1. Ag2CuAsTe4 (I-4): r²SCAN+rVV10 density 6.15 g/cm³, energy above competing phases 52 meV/atom, cohesive energy 2.92 eV/atom, states at Fermi level 0.18 per eV per atom
2. Ga3AlP4 (I-42m): HSE06 computed band gap 2.3 eV
3. Pb2AsI (R-3m): r²SCAN+rVV10 formation energy -0.4 eV/atom
4. Gd3InO6 (R-3): r2SCAN formation energy -3.3 eV/atom
5. Ta5W11 (Pm): r2SCAN width of the hyperbolic range of photon energy 0.00 eV, chroma C* 4, lightness L* 79, redness a* 2, yellowness b* 3, least plasma energy over polarisations 6.46 eV
6. Cu2ZnGeTe4 (211) surface (I-4): r²SCAN+rVV10 surface energy 0.6 J/m2
7. Mn2Fe7 (P-3m1): r2SCAN net magnetic moment 2.9 μB/atom
8. chalcopyrite copper aluminum sulfide (I-42d), temperature: 300, grain: 20: PBEsol lattice thermal conductivity in its best direction at 300 K by the Boltzmann equation in PBEsol 8.35 W/(m K), mean lattice thermal conductivity with one isotope of each element at 300 K by the Boltzmann equation in PBEsol 8.12 W/(m K), share of the heat-carrying phonons' scattering that is by four-phonon collisions at 300 K by the Boltzmann equation in PBEsol 14.9 %, free path beyond which half of the heat is carried at 300 K by the Boltzmann equation in PBEsol 281.7 nm, lattice thermal conductivity along a at 300 K by the Boltzmann equation in PBEsol 7.96 W/(m K), lattice thermal conductivity along b at 300 K by the Boltzmann equation in PBEsol 7.96 W/(m K)